Formula & Symmetry & System & Functional & Mean atomic volume [Å³ per atom] \\
\hline
Cd3SSeTe & P3m1 & +1.5% biaxial strain in the (0001) plane & DFT-PBEsol & 29 \\
GaScO$_3$ & R3c & uniaxially strained by +1.6% along [11$\bar{2}$0] & PET-OMAD-S (machine-learned potential) & 11 \\
Al$_2$SeS & P$\bar{3}$m1 & - & revPBE+D3(BJ) & 22 \\
KYZr$_2$O$_6$ & Amm2 & - & MACE-MPA-0+D3(BJ) (machine-learned potential) & 14 \\
SnSSe & P2$_1$/m & - & PBE+D3(BJ) & 24 \\
NbCo$_2$NiSi$_2$ & Pmn2$_1$ & - & DFT-PBEsol & 12 \\
FeCoB & Amm2 & - & PET-OMat-S (machine-learned potential) & 9 \\
Ga$_3$NPAs & P3m1 & - & DFT-PBEsol & 18 \\
IrCoAl$_4$ & Cmmm & uniaxially strained by -0.75% along [100] & DFT-PBEsol & 16 \\
Ca2VO3F & P4/nmm & - & PBE+U & 13 \\
BaCa$_3$O$_4$ & C2/m & biaxial ε$_∥$ = -1.5%, (010) plane & PET-OMat-S (machine-learned potential) & 16 \\
Al$_2$Se$_2$Te & R$\bar{3}$m & - & PBE+D3(BJ) & 23 \\